- SrAg2SiS4 (space group I222), carriers: holes, per-atom: 0.1: r²SCAN SC transition temperature (r2SCAN, hole-doped, 0.1 h⁺/atom) 0.3 K, anisotropic Tc at a doping of 0.1 holes per atom (r2SCAN) 0.4 K, r2SCAN λep at a hole doping of 0.1 h⁺/atom 0.38, logarithmic average phonon frequency ω_log at 0.1 holes per atom in r2SCAN 9.9 meV
- hexagonal tungsten diselenide (space group P63/mmc, hexagonal), carriers: holes, per-atom: 0.1: r²SCAN SC transition temperature (r2SCAN, hole-doped, 0.1 h⁺/atom) 5.2 K, anisotropic Tc at a doping of 0.1 holes per atom (r2SCAN) 6.8 K, r2SCAN λep at a hole doping of 0.1 h⁺/atom 0.75, logarithmic average phonon frequency ω_log at 0.1 holes per atom in r2SCAN 11.4 meV
- tetragonal LiAgIn2Se4 (space group I-4, tetragonal), carriers: holes, per-atom: 0.1: r²SCAN SC transition temperature (r2SCAN, hole-doped, 0.1 h⁺/atom) 0.8 K, anisotropic Tc at a doping of 0.1 holes per atom (r2SCAN) 0.8 K, r2SCAN λep at a hole doping of 0.1 h⁺/atom 0.54, logarithmic average phonon frequency ω_log at 0.1 holes per atom in r2SCAN 5.4 meV
- MgGaGeAs3 (space group Cc), carriers: holes, per-atom: 0.1: r²SCAN SC transition temperature (r2SCAN, hole-doped, 0.1 h⁺/atom) 2.6 K, anisotropic Tc at a doping of 0.1 holes per atom (r2SCAN) 2.7 K, r2SCAN λep at a hole doping of 0.1 h⁺/atom 0.60, logarithmic average phonon frequency ω_log at 0.1 holes per atom in r2SCAN 11.4 meV
- cubic RhAsSe (space group P213, cubic), carriers: holes, per-atom: 0.1: r²SCAN SC transition temperature (r2SCAN, hole-doped, 0.1 h⁺/atom) 7.5 K, anisotropic Tc at a doping of 0.1 holes per atom (r2SCAN) 7.8 K, r2SCAN λep at a hole doping of 0.1 h⁺/atom 0.70, logarithmic average phonon frequency ω_log at 0.1 holes per atom in r2SCAN 19.0 meV
- orthorhombic AgMg2ScSe4 (space group Cmmm, orthorhombic), carriers: holes, per-atom: 0.1: r²SCAN SC transition temperature (r2SCAN, hole-doped, 0.1 h⁺/atom) 3.1 K, anisotropic Tc at a doping of 0.1 holes per atom (r2SCAN) 3.2 K, r2SCAN λep at a hole doping of 0.1 h⁺/atom 0.67, logarithmic average phonon frequency ω_log at 0.1 holes per atom in r2SCAN 9.4 meV
- Rb2Li2HgCdS4 (space group P-4m2), carriers: holes, per-atom: 0.1: r²SCAN SC transition temperature (r2SCAN, hole-doped, 0.1 h⁺/atom) 0.0 K, anisotropic Tc at a doping of 0.1 holes per atom (r2SCAN) 0.0 K, r2SCAN λep at a hole doping of 0.1 h⁺/atom 0.26, logarithmic average phonon frequency ω_log at 0.1 holes per atom in r2SCAN 10.6 meV
- rhombohedral GeSbTe3 (space group R-3, rhombohedral), carriers: holes, per-atom: 0.1: r²SCAN SC transition temperature (r2SCAN, hole-doped, 0.1 h⁺/atom) 0.0 K, anisotropic Tc at a doping of 0.1 holes per atom (r2SCAN) 0.0 K, r2SCAN λep at a hole doping of 0.1 h⁺/atom 0.26, logarithmic average phonon frequency ω_log at 0.1 holes per atom in r2SCAN 7.1 meV
- rhombohedral LiBeN (space group R3m, rhombohedral), carriers: holes, per-atom: 0.1: r²SCAN SC transition temperature (r2SCAN, hole-doped, 0.1 h⁺/atom) 33.7 K, anisotropic Tc at a doping of 0.1 holes per atom (r2SCAN) 33.7 K, r2SCAN λep at a hole doping of 0.1 h⁺/atom 0.90, logarithmic average phonon frequency ω_log at 0.1 holes per atom in r2SCAN 49.4 meV